Relaxed structures from a DFT study of Sc at the coincidence interface of Mo(110) with TiN(001)

They can include metastable forms and reference structures, such as a clean host or a free molecule. Learned potentials proposed many of the starting structures, and made any amorphous part.

A slab (Mo69N40ScTi40), relaxed in r2SCAN with the first 32 atoms held:
150
Lattice="8.1857 0 0 1.819 10.29 0 0 0 33.25" pbc="T T F"
N 4.089 0.005 12.863
N 6.086 2.062 12.922
N 3.911 8.238 12.922
N 8.182 0.005 13.041
Ti 6.168 0.064 13.035
Ti 4.034 2.011 12.991
Ti 6.02 4.098 13.034
Ti 3.977 6.202 13.034
Ti 5.963 8.289 12.991
Ti 3.829 10.236 13.035
N 2.019 2.01 13.082
Ti 8.172 2.113 13.133
N 4.009 4.092 13.115
N 8.086 4.113 13.121
Ti 1.993 4.152 13.093
Ti 8.005 6.148 13.093
N 1.911 6.187 13.121
N 5.988 6.208 13.115
Ti 1.825 8.187 13.133
N 7.979 8.29 13.082
Mo 4.084 3.924 15.32
Mo 5.913 6.376 15.32
Mo 2.296 1.404 15.428
Mo 7.701 8.896 15.428
Mo 7.676 1.217 15.636
Mo 5.024 1.285 15.592
Mo 6.889 3.854 15.612
Mo 3.108 6.446 15.612
Mo 4.973 9.015 15.592
Mo 2.321 9.083 15.636
Mo 1.295 3.851 15.683
Mo 8.702 6.449 15.683
N 2.042 0.005 6.499
N 6.136 0.005 6.499
N 4.043 2.067 6.505
N 8.138 2.067 6.509
N 1.952 4.123 6.532
N 6.045 4.124 6.524
N 3.952 6.176 6.524
N 8.045 6.177 6.532
N 1.859 8.233 6.509
N 5.954 8.233 6.505
Ti 4.089 0.005 6.669
Ti 8.182 0.005 6.69
Ti 1.997 2.068 6.703
Ti 6.091 2.07 6.685
Ti 3.998 4.124 6.712
Ti 8.091 4.125 6.714
Ti 1.906 6.175 6.714
Ti 5.999 6.175 6.712
Ti 3.906 8.231 6.685
Ti 8 8.232 6.703
Ti 2.038 0.005 8.713
N 4.089 0.005 8.677
Ti 6.14 0.005 8.713
N 8.182 0.005 8.716
N 1.997 2.065 8.735
Ti 4.042 2.066 8.722
N 6.092 2.065 8.701
Ti 8.14 2.064 8.722
Ti 1.952 4.121 8.746
Ti 6.044 4.125 8.739
N 8.092 4.122 8.747
N 1.906 6.178 8.746
Ti 3.953 6.175 8.74
Ti 8.045 6.179 8.747
Ti 1.857 8.236 8.721
N 3.905 8.235 8.701
Ti 5.956 8.234 8.722
N 8 8.235 8.735
N 3.998 4.122 8.751
N 6 6.178 8.752
Ti 4.089 0.005 10.83
Ti 6.102 2.06 10.844
Ti 3.895 8.24 10.843
N 2.038 0.005 10.872
N 6.14 0.005 10.872
Ti 8.182 0.005 10.861
Ti 1.989 2.057 10.879
N 4.042 2.064 10.872
N 8.141 2.062 10.904
N 1.95 4.12 10.931
Ti 3.994 4.117 10.908
N 6.047 4.125 10.903
Ti 8.098 4.113 10.886
Ti 1.9 6.187 10.885
N 3.951 6.176 10.903
Ti 6.003 6.183 10.909
N 8.047 6.18 10.932
N 1.856 8.238 10.904
N 5.956 8.236 10.872
Ti 8.008 8.243 10.879
Mo 4.09 0.006 17.678
Mo 3.176 2.6 17.727
Mo 5.878 2.578 17.717
Mo 5.003 5.146 17.714
Mo 4.119 7.719 17.708
Mo 6.819 7.702 17.728
Mo 1.37 0.045 17.781
Mo 0.453 2.552 17.793
Mo 2.304 5.139 17.763
Mo 7.694 5.156 17.764
Mo 9.538 7.751 17.784
Mo 8.629 10.255 17.779
Mo 2.294 1.287 19.974
Mo 4.994 1.296 19.984
Mo 7.709 1.284 19.988
Mo 1.358 3.852 19.982
Mo 4.096 3.858 19.98
Mo 6.807 3.858 19.981
Mo 3.184 6.436 19.963
Mo 5.898 6.437 19.968
Mo 8.637 6.439 19.967
Mo 2.29 9.015 19.985
Mo 5.013 9.013 19.981
Mo 7.705 9.02 19.976
Mo 1.363 0.004 22.183
Mo 6.802 0.015 22.236
Mo 0.458 2.587 22.182
Mo 3.2 2.569 22.246
Mo 5.896 2.558 22.23
Mo 4.99 5.15 22.19
Mo 7.717 5.149 22.181
Mo 2.266 5.163 22.178
Mo 4.113 7.732 22.191
Mo 6.826 7.71 22.197
Mo 9.547 7.718 22.175
Mo 4.083 0.006 22.262
Mo 2.209 1.322 24.435
Mo 7.797 1.269 24.421
Mo 1.309 3.884 24.411
Mo 6.8 3.875 24.377
Mo 3.154 6.423 24.361
Mo 8.643 6.447 24.407
Mo 5.894 6.456 24.42
Mo 2.327 8.967 24.396
Mo 5.003 8.988 24.445
Mo 7.777 8.954 24.437
Mo 4.064 3.945 24.469
Sc 5.013 1.31 24.9
Mo 1.37 0.008 26.528
Mo 8.467 2.62 26.538
Mo 1.389 7.662 26.546
Mo 6.948 7.773 26.481
Mo 2.818 2.635 26.628
Mo 2.227 5.081 26.581
Mo 7.608 5.19 26.555
Mo 4.525 6.326 26.707
Mo 9.042 10.133 26.666
Mo 5.291 4.065 26.784

A slab (Mo69N40ScTi40), relaxed in r2SCAN with the first 32 atoms held:
150
Lattice="8.1857 0 0 1.819 10.29 0 0 0 33.25" pbc="T T F"
N 4.089 0.005 12.863
N 6.086 2.062 12.922
N 3.911 8.238 12.922
N 8.182 0.005 13.041
Ti 6.168 0.064 13.035
Ti 4.034 2.011 12.991
Ti 6.02 4.098 13.034
Ti 3.977 6.202 13.034
Ti 5.963 8.289 12.991
Ti 3.829 10.236 13.035
N 2.019 2.01 13.082
Ti 8.172 2.113 13.133
N 4.009 4.092 13.115
N 8.086 4.113 13.121
Ti 1.993 4.152 13.093
Ti 8.005 6.148 13.093
N 1.911 6.187 13.121
N 5.988 6.208 13.115
Ti 1.825 8.187 13.133
N 7.979 8.29 13.082
Mo 4.084 3.924 15.32
Mo 5.913 6.376 15.32
Mo 2.296 1.404 15.428
Mo 7.701 8.896 15.428
Mo 7.676 1.217 15.636
Mo 5.024 1.285 15.592
Mo 6.889 3.854 15.612
Mo 3.108 6.446 15.612
Mo 4.973 9.015 15.592
Mo 2.321 9.083 15.636
Mo 1.295 3.851 15.683
Mo 8.702 6.449 15.683
Sc 1.699 8.078 4.458
N 2.045 0.014 6.515
N 6.122 0.025 6.529
N 4.044 2.068 6.516
N 8.137 2.073 6.512
N 1.957 4.11 6.534
N 6.048 4.124 6.533
N 8.041 6.168 6.543
N 1.853 8.228 6.461
N 5.946 8.236 6.506
Ti 8.176 0.059 6.642
N 3.969 6.159 6.556
Ti 3.954 8.227 6.646
Ti 7.934 8.251 6.646
Ti 4.081 0.021 6.679
Ti 2.006 2.068 6.709
Ti 6.083 2.072 6.695
Ti 4.01 4.118 6.72
Ti 8.085 4.125 6.716
Ti 1.927 6.109 6.654
Ti 6.003 6.165 6.717
Ti 1.853 8.233 8.604
N 4.087 0.007 8.684
Ti 6.146 0 8.721
N 8.18 0.004 8.699
N 1.997 2.063 8.74
Ti 4.039 2.067 8.738
N 6.091 2.066 8.708
Ti 8.143 2.063 8.726
Ti 1.95 4.125 8.749
N 1.906 6.181 8.737
Ti 3.943 6.18 8.747
Ti 8.06 6.189 8.737
N 3.904 8.235 8.687
Ti 5.959 8.235 8.726
N 8.003 8.236 8.727
Ti 3.847 10.288 8.713
N 4 4.123 8.757
Ti 6.05 4.126 8.754
N 8.092 4.125 8.751
N 6.002 6.178 8.754
Ti 4.089 -0.001 10.83
Ti 6.103 2.057 10.844
Ti 3.89 8.242 10.849
N 2.037 0.004 10.872
N 6.141 0.004 10.875
Ti 1.989 2.054 10.877
N 4.042 2.063 10.877
N 8.141 2.059 10.903
N 1.951 4.124 10.929
Ti 3.994 4.12 10.908
N 6.047 4.125 10.907
Ti 8.099 4.116 10.886
Ti 1.898 6.194 10.902
N 3.951 6.177 10.907
Ti 6.004 6.188 10.905
N 8.047 6.181 10.933
N 1.855 8.238 10.886
N 5.956 8.236 10.869
Ti 8.014 8.242 10.898
Ti 10.001 10.288 10.875
Mo 4.091 0.004 17.672
Mo 3.176 2.602 17.73
Mo 5.882 2.583 17.716
Mo 4.997 5.152 17.71
Mo 4.118 7.72 17.715
Mo 6.821 7.698 17.733
Mo 1.369 0.045 17.777
Mo 0.461 2.553 17.787
Mo 2.302 5.144 17.77
Mo 7.698 5.16 17.769
Mo 9.54 7.75 17.788
Mo 8.633 10.255 17.779
Mo 2.296 1.289 19.965
Mo 5 1.294 19.971
Mo 7.718 1.289 19.987
Mo 1.353 3.862 19.98
Mo 4.097 3.869 19.975
Mo 6.814 3.866 19.957
Mo 3.177 6.439 19.973
Mo 5.9 6.442 19.968
Mo 8.643 6.438 19.991
Mo 2.287 9.008 19.991
Mo 5 9.012 19.986
Mo 7.711 9.014 19.97
Mo 4.081 0.003 22.232
Mo 6.812 0.006 22.205
Mo 0.46 2.587 22.187
Mo 3.172 2.57 22.19
Mo 5.895 2.566 22.189
Mo 5 5.145 22.182
Mo 2.286 5.177 22.214
Mo 7.732 5.158 22.197
Mo 4.097 7.732 22.218
Mo 6.828 7.728 22.205
Mo 9.549 7.734 22.224
Mo 3.171 10.287 22.224
Mo 7.705 1.304 24.409
Mo 1.38 3.869 24.435
Mo 4.099 3.86 24.419
Mo 6.831 3.875 24.435
Mo 5.878 6.448 24.395
Mo 2.292 8.995 24.442
Mo 2.271 1.28 24.463
Mo 4.98 1.294 24.46
Mo 3.158 6.459 24.452
Mo 8.637 6.461 24.479
Mo 5.008 8.992 24.473
Mo 7.736 9.002 24.452
Mo 6.661 7.658 26.349
Mo 6.91 0.084 26.452
Mo 1.198 0.154 26.52
Mo 5.926 2.633 26.519
Mo 2.315 5.027 26.519
Mo 5.003 5.097 26.5
Mo 7.682 5.177 26.499
Mo 0.5 2.585 26.569
Mo 3.154 2.647 26.553
